First-principles data

BaSr2Pt2 (P4/mbm) / r2SCAN / interband ε2 (0.5 eV) 30 / interband ε2 (0.75 eV) 26 / interband ε2 (1 eV) 18 / interband ε2 (1.25 eV) 17 / interband ε2 (1.5 eV) 19 / interband ε2 (2 eV) 12
Ni2Pd (I4/mmm, tetragonal) / r2SCAN / interband ε2 (0.5 eV) 90 / interband ε2 (0.75 eV) 58 / interband ε2 (1 eV) 39 / interband ε2 (1.25 eV) 36 / interband ε2 (1.5 eV) 32 / interband ε2 (2 eV) 15
La4NiPt2 (C2/m) / r2SCAN / interband ε2 (3 eV) 9.2 / interband ε2 (5 eV) 7.9
TiV2Ir (F-43m, cubic) / r2SCAN / interband ε2 (3 eV) 20 / interband ε2 (5 eV) 12
V3GeC (Cmcm, orthorhombic) / r2SCAN / interband ε2 (0.5 eV) 58 / interband ε2 (0.75 eV) 53 / interband ε2 (1 eV) 46 / interband ε2 (1.25 eV) 38 / interband ε2 (1.5 eV) 31 / interband ε2 (2 eV) 20
Th2Cu4GaSi3 (P-4m2, tetragonal) / r2SCAN / interband ε2 (3 eV) 16 / interband ε2 (5 eV) 9.7
Ca3Rh7B2 (R-3m) / r2SCAN / interband ε2 (3 eV) 10 / interband ε2 (5 eV) 6.6
CaGeSi (R-3m, rhombohedral) / r2SCAN / interband ε2 (0.5 eV) 0.15 / interband ε2 (0.75 eV) 0.48 / interband ε2 (1 eV) 1.6 / interband ε2 (1.25 eV) 4.4 / interband ε2 (1.5 eV) 6.4 / interband ε2 (2 eV) 15
Sc3Mg3In2 (Pm) / r2SCAN / interband ε2 (3 eV) 11 / interband ε2 (5 eV) 9.8
Ta3NbSe2 (P4mm, tetragonal) / r2SCAN+rVV10 / interband ε2 (3 eV) 12 / interband ε2 (5 eV) 10
SrBiAs (Cmcm, orthorhombic) / r2SCAN+rVV10 / interband ε2 (0.5 eV) 64 / interband ε2 (0.75 eV) 38 / interband ε2 (1 eV) 13 / interband ε2 (1.25 eV) 8.0 / interband ε2 (1.5 eV) 6.1 / interband ε2 (2 eV) 4.0
Sr3Pd2Sn9 (Immm, orthorhombic) / r2SCAN / interband ε2 (0.5 eV) 99 / interband ε2 (0.75 eV) 58 / interband ε2 (1 eV) 32 / interband ε2 (1.25 eV) 31 / interband ε2 (1.5 eV) 30 / interband ε2 (2 eV) 20
Ba3Zn2Ge2 (C2/m, monoclinic) / r2SCAN / interband ε2 (3 eV) 12 / interband ε2 (5 eV) 5.8
Fe2Al (C2/m, monoclinic) / r2SCAN / interband ε2 (0.5 eV) 72 / interband ε2 (0.75 eV) 42 / interband ε2 (1 eV) 30 / interband ε2 (1.25 eV) 23 / interband ε2 (1.5 eV) 18 / interband ε2 (2 eV) 15
Sc2Pd6Al (R-3m, rhombohedral) / r2SCAN / interband ε2 (0.5 eV) 25 / interband ε2 (0.75 eV) 25 / interband ε2 (1 eV) 19 / interband ε2 (1.25 eV) 24 / interband ε2 (1.5 eV) 24 / interband ε2 (2 eV) 25
Ta6NiRh (Pm-3, cubic) / r2SCAN / interband ε2 (0.5 eV) 102 / interband ε2 (0.75 eV) 64 / interband ε2 (1 eV) 64 / interband ε2 (1.25 eV) 51 / interband ε2 (1.5 eV) 53 / interband ε2 (2 eV) 37
Mo3N2 (R-3c) / r2SCAN / interband ε2 (0.5 eV) 77 / interband ε2 (0.75 eV) 69 / interband ε2 (1 eV) 52 / interband ε2 (1.25 eV) 36 / interband ε2 (1.5 eV) 30 / interband ε2 (2 eV) 26
CuAu (Pm-3m) / r2SCAN / interband ε2 (3 eV) 5.9 / interband ε2 (5 eV) 4.2
HgSe (Pmmn, orthorhombic) / r2SCAN+rVV10 / interband ε2 (3 eV) 9.7 / interband ε2 (5 eV) 5.8
NiCuSn2 (P21/m, monoclinic) / r2SCAN / interband ε2 (0.5 eV) 81 / interband ε2 (0.75 eV) 69 / interband ε2 (1 eV) 59 / interband ε2 (1.25 eV) 35 / interband ε2 (1.5 eV) 25 / interband ε2 (2 eV) 22
MgCuAgAl (F-43m) / r2SCAN / interband ε2 (0.5 eV) 20 / interband ε2 (0.75 eV) 9.0 / interband ε2 (1 eV) 11 / interband ε2 (1.25 eV) 5.6 / interband ε2 (1.5 eV) 6.1 / interband ε2 (2 eV) 33
Au8In (I4/mmm, tetragonal) / r2SCAN / interband ε2 (0.5 eV) 69 / interband ε2 (0.75 eV) 21 / interband ε2 (1 eV) 8.6 / interband ε2 (1.25 eV) 5.1 / interband ε2 (1.5 eV) 3.6 / interband ε2 (2 eV) 2.9
Au8Ga2Sn (C2/m) / r2SCAN / interband ε2 (0.5 eV) 104 / interband ε2 (0.75 eV) 66 / interband ε2 (1 eV) 46 / interband ε2 (1.25 eV) 38 / interband ε2 (1.5 eV) 30 / interband ε2 (2 eV) 16
CaY2InO (P4/mmm) / r2SCAN / interband ε2 (0.5 eV) 1.5 / interband ε2 (0.75 eV) 0.87 / interband ε2 (1 eV) 10 / interband ε2 (1.25 eV) 23 / interband ε2 (1.5 eV) 25 / interband ε2 (2 eV) 21